{"formula": "amorphous SiO2 with 4.1×10¹⁴ OH/cm²", "case": "reaction [C2F3O2]* + Ru(tmm)(CO)3 → [C2F3O2]Ru(tmm)(CO)2* + CO (Ru(tmm)(CO)3 = tricarbonyl(trimethylenemethane)ruthenium) at a full inhibitor layer of CF3COOH (bound by CF3COOH + OH* → C2O2F3* + H2O; 3.4 per nm²), 10 Pa gas pressure, 1.45 nm² cell", "xc": "transition-state theory on ωB97M-V//r2SCAN+rVV10", "remark": "not checked against measurements; one patch of a glass that a learned potential made; the slab has a lower form; with estimated vibrations", "Arrhenius activation energy of desorption of the gaseous product (250 °C) [eV]": 0.32, "log10 of the rate constant of desorption of the gaseous product in s⁻¹ (250 °C)": 12.1}
{"formula": "amorphous Al2O3 with 7.2×10¹⁴ OH/cm²", "case": "reaction Mo(cht)(CO)3 → Mo(cht)(CO)2* + CO (Mo(cht)(CO)3 = tricarbonyl(cycloheptatriene)molybdenum), 10 Pa gas pressure, 1.11 nm² cell", "xc": "transition-state theory on optB88-vdW//r2SCAN+rVV10", "remark": "not checked against measurements; one patch of a glass that a learned potential made; the slab has a lower form", "Arrhenius activation energy of desorption of the gaseous product (250 °C) [eV]": 0.25, "log10 of the rate constant of desorption of the gaseous product in s⁻¹ (250 °C)": 11.9}
{"formula": "amorphous Si3N4 film surface with NH2 and NH site densities of 4.3 and 4.3 nm⁻², respectively", "case": "reaction CH3O3S* + H* → MeSO3H at a full inhibitor layer of methanesulfonic acid (bound by MeSO3H + NH2* → CH3SO3* + NH3; 3.4 per nm²), supercell area of 1.16 nm²", "xc": "transition-state theory on ωB97M-V//r2SCAN+rVV10", "remark": "r2SCAN+rVV10 missed its lab check on layers' densities and losses; its edge-sharing tetrahedra may be unusually reactive; one patch of a glass that a learned potential made; the slab has a lower form", "Arrhenius activation energy of desorption of the gaseous product (250 °C) [eV]": 1.12, "log10 of the rate constant of desorption of the gaseous product in s⁻¹ (250 °C)": 6.5}
{"formula": "amorphous HfO2 with 6.7 OH per nm²", "case": "reaction O-H* + Hf(MeCp)2Me(OMe) → O-Hf(MeCp)2Me* + MeOH (Hf(MeCp)2Me(OMe) = methoxo(methyl)bis(methylcyclopentadienyl)hafnium) at a full inhibitor layer of bis(dimethylamino)dimethylsilane (bound by SiMe2(NMe2)2 + H* → SiC4H12N* + C2H7N; 1.7 per nm²), 1.19 nm² cell, gas at 10 Pa", "xc": "transition-state theory on r2SCAN+rVV10", "remark": "not checked against measurements; a product has no bond to the surface, and might desorb; a surface atom is drawn up, over an unknown barrier; one patch of a glass that a learned potential made; with estimated vibrations", "Arrhenius activation energy of desorption of the gaseous product (250 °C) [eV]": 0.95, "log10 of the prefactor of desorption of the gaseous product in s⁻¹ (250 °C)": 15.7, "log10 of the rate constant of desorption of the gaseous product in s⁻¹ (250 °C)": 6.5}
{"formula": "bare Cu(111)", "case": "reaction [C4H10N]* + HfCl4 → Cl* + [C4H10N]HfCl3 at a full inhibitor layer of butylamine (bound by BuNH2 → C4H10N* + ½ H2; 6.1 per nm²), less one molecule per cell,, 1.48 nm² cell, gas at 10 Pa", "xc": "transition-state theory on optB88-vdW//r2SCAN+rVV10", "remark": "not checked against measurements; with estimated vibrations", "Arrhenius activation energy of desorption of the gaseous product (250 °C) [eV]": 1.04, "log10 of the rate constant of desorption of the gaseous product in s⁻¹ (250 °C)": 8.9}
{"formula": "hydroxylated monoclinic ZrO2(-111), with 4.5 bridging OH per nm², carrying the product of O-H* + Ru(EtCp)2 → O-Ru(EtCp)* + EtCpH", "case": "reaction Ru(EtCp)* + H2 → RuH* + EtCpH, 10 Pa gas pressure, 1.33 nm² cell", "xc": "transition-state theory on rev-vdW-DF2//r2SCAN+rVV10", "remark": "not checked against measurements; the precursor's own reaction is doubtful", "Arrhenius activation energy of desorption of the gaseous product (250 °C) [eV]": 2.62, "log10 of the rate constant of desorption of the gaseous product in s⁻¹ (250 °C)": -6.2}
{"formula": "amorphous MoO3 with 4.1 OH per nm² (a model of molybdenum's native oxide)", "case": "reaction O-H* + HfI4 → O-HfI3* + HI, 1.46 nm² cell, gas at 10 Pa", "xc": "transition-state theory on rev-vdW-DF2//r2SCAN+rVV10", "remark": "not checked against measurements; a structure isn't fully relaxed; one patch of a glass that a learned potential made", "Arrhenius activation energy of desorption of the gaseous product (250 °C) [eV]": 0.34, "log10 of the rate constant of desorption of the gaseous product in s⁻¹ (250 °C)": 11.9}
{"formula": "amorphous TiO2 with 4.1×10¹⁴ OH/cm²", "case": "reaction OH* + EtOH → OEt* + H2O (EtOH = ethanol), 10 Pa gas pressure, 1.46 nm² cell", "xc": "transition-state theory on r2SCAN+rVV10", "remark": "not checked against measurements; one patch of a glass that a learned potential made", "Arrhenius activation energy of desorption of the gaseous product (250 °C) [eV]": 0.66, "log10 of the prefactor of desorption of the gaseous product in s⁻¹ (250 °C)": 16.0, "log10 of the rate constant of desorption of the gaseous product in s⁻¹ (250 °C)": 9.7}
{"formula": "TiN(111) slab with F adatoms filling all the positions that would continue the N sublattice", "case": "reaction Mo(CO)6 → Mo(CO)5* + CO, 10 Pa gas pressure, 0.93 nm² cell", "xc": "transition-state theory on r2SCAN+rVV10", "remark": "not checked against measurements", "Arrhenius activation energy of desorption of the gaseous product (250 °C) [eV]": 0.09, "log10 of the prefactor of desorption of the gaseous product in s⁻¹ (250 °C)": 13.9, "log10 of the rate constant of desorption of the gaseous product in s⁻¹ (250 °C)": 13.0}